crystal & case & functional & ¹¹B nuclear quadrupole coupling eQV_zz/h [MHz] & nuclear quadrupole coupling asymmetry η & N↑ − N↓ in the atom's Voronoi cell [electrons] & PAW-sphere s spin population of the atom [electrons] & l = 1 component of the spin population in the atom's PAW sphere [electrons] \\
\hline
c-BN & Ni-on-B substitution, charge +1, spin 1, about Cs symmetry, nucleus: B with 4 N at 1.55 to 1.57 Å, 2.58 Å from the atom with the most spin & hybrid DFT (HSE06) & -0.32 & 0.81 & -0.003 & -0.001 & -0.007 \\